the gas-phase reaction InCl2(NEt2) → InCl2(NHEt) + C2H4 by transition-state theory on PBE0-D3(BJ) (remark: not checked against measurements) -> log10 of the high-pressure-limit rate constant in s⁻¹ at 200 °C -14.7, log10 of the high-pressure-limit rate constant in s⁻¹ at 300 °C -9.8, log10 of the high-pressure-limit rate constant in s⁻¹ at 400 °C -6.3
amorphous 2:1:1 indium-gallium-zinc oxide, In atom (bonded to 6 O; to 5 O without the defect; 3.79 Å from the defect) at an O vacancy (charge +2; the missing O was bonded to 2 In and 1 Ga; nearest metals In at 2.3 Å, Ga at 2.4 Å, In at 2.4 Å, In at 2.7 Å and Ga at 3.5 Å) by HSE06 on r2SCAN geometries (remark: such values missed their lab check, which had only other elements; a learned potential made the glass; includes a lasting rearrangement of the glass) -> indium-115 quadrupolar coupling C_Q 190 MHz
amorphous In-Zn oxide (In:Zn = 5:1), In atom (bonded to 5 O; to 4 O without the defect; 3.90 Å from the defect) at an O vacancy holding one H (charge +1; as H on metal; the missing O was bonded to 4 In; nearest metals In at 2.0 Å, In at 2.2 Å, In at 2.8 Å, In at 3.0 Å and In at 3.6 Å) by r²SCAN (remark: such values missed their lab check, which had only other elements; a learned potential made the glass) -> indium-115 quadrupolar coupling C_Q 119 MHz, electric field gradient asymmetry parameter 0.56
PbTiO3 perovskite, (001) film at -3% biaxial strain, space group P4mm, pseudocubic axes a ≤ b by r2SCAN+rVV10 (remark: this method missed its lab check; functionals give different forms of the perovskite cell; the cell is polar, so this may be a frozen ferroelectric's response; r2SCAN+rVV10 missed a lab check of how strain shifts anatase's soft mode) -> soft-mode frequency ωs in the a direction 96 cm^-1, frequency of the soft mode polarized along b 96 cm^-1, soft-mode frequency ωs in the c direction 158 cm^-1, soft-mode fraction of the ionic dielectric constant along a 0.56, relative weight of the soft mode in the phonon part of the permittivity (E ∥ b) 0.56, ratio of the soft-mode dielectric strength to the ionic permittivity along c 0.60